## otherwise unpassivated InP(110) surface, reaction Ga(C2H5)2* → GaC2H5* + H* + C2H4(g) (β-hydride elimination; the group's β H atom goes to a surface In atom that is bonded to its site) at two bonded surface atoms (In-H and P-Ga(C2H5)2), 1.47 nm² supercell
r2SCAN+rVV10 results
TS distance between the H and In atoms that become bonded: 1.77 Å
transition-state interatomic distance of the C–H bond broken in the reaction: 2.02 Å
R(Ga-C) in the transition-state geometry, shorter of the two bonds broken: 2.28 Å
TS bond length of the longer of the two Ga–C bonds that are cleaved: 3.11 Å
lower bound on ν_imag at the transition state: 355 cm^-1